Calculated properties

C_Si–H complex near the interface between SiO<sub>2</sub> and the polar faces of 4H-SiC, d = 0.8 Å into 4H-SiC, interface 1: SiO<sub>2</sub>/Si-face 4H-SiC(0001) | HSE06 (remark: one site in one model; the passivant doesn't stay bonded at the defect; this method missed its lab check) | (+1/0) charge transition level above the VBM of 4H-SiC: 1.50 eV | (0/-1) charge transition level above the VBM of 4H-SiC: 1.71 eV